{"formula": "Fe3TiTa2As3", "sg": "Amm2", "xc": "DFT (PBEsol)", "formation energy per atom [eV/atom]": -0.54}
{"formula": "Hg5SeTe4", "sg": "I-4", "xc": "WC", "remark": "doubtful: it includes the strain energy of another functional's geometry", "formation energy per atom [eV/atom]": -0.17}
{"formula": "PtLaBN", "sg": "P4/nmm", "xc": "DFT (PBEsol)", "formation energy per atom [eV/atom]": -1.19}
{"formula": "Ru5Ta2W", "sg": "Fmm2", "xc": "PET-OMat-S (machine-learned potential)", "formation energy per atom [eV/atom]": -0.14}
{"formula": "NiTa2Se6", "sg": "C2/m", "xc": "HSE06+D3(BJ)", "remark": "doubtful: it includes the strain energy of another functional's geometry", "formation energy per atom [eV/atom]": -0.78}
{"formula": "MgHg2STeSe", "sg": "Cm", "xc": "DFT (PBEsol)", "formation energy per atom [eV/atom]": -0.50}
{"formula": "Cu3Sn", "sg": "I4/mmm", "xc": "HSE06 hybrid DFT", "remark": "doubtful: it includes the strain energy of another functional's geometry", "formation energy per atom [eV/atom]": -0.01, "experiment": "Cu3Sn (ε): formation enthalpy -33 kJ/mol (298 K)"}
{"formula": "Mg5STe4", "sg": "Imm2", "xc": "r2SCAN meta-GGA", "formation energy per atom [eV/atom]": -1.15}
{"formula": "Cd4ZnSe2S2Te", "sg": "C2", "xc": "r2SCAN meta-GGA", "formation energy per atom [eV/atom]": -0.72}
{"formula": "Zn5CdTe6", "sg": "Cm", "xc": "WC", "remark": "doubtful: it includes the strain energy of another functional's geometry", "formation energy per atom [eV/atom]": -0.39}
{"formula": "Cs2WBr6", "sg": "Fm-3m", "xc": "PET-OMat-S (machine-learned potential)", "formation energy per atom [eV/atom]": -1.26, "experiment": "formation enthalpy -1132 kJ/mol, or -1.304 eV/atom (single crystal, 298 K)"}
{"formula": "Ni5CuSe8", "sg": "F-43m", "xc": "r2SCAN meta-GGA", "formation energy per atom [eV/atom]": -0.34}
{"formula": "Mg2AgInSe4", "sg": "I-42m", "xc": "N12", "formation energy per atom [eV/atom]": -0.69}
{"formula": "Ta2WVS8", "sg": "Pmm2", "xc": "r2SCAN+D3(BJ)-ATM", "remark": "doubtful: it includes the strain energy of another functional's geometry", "formation energy per atom [eV/atom]": -1.17}
{"formula": "HfBi2SrS6", "sg": "R3", "xc": "r2SCAN meta-GGA", "formation energy per atom [eV/atom]": -1.21}
{"formula": "Hf2Ta2TeSe", "sg": "Imma", "xc": "rVV10", "formation energy per atom [eV/atom]": -0.54}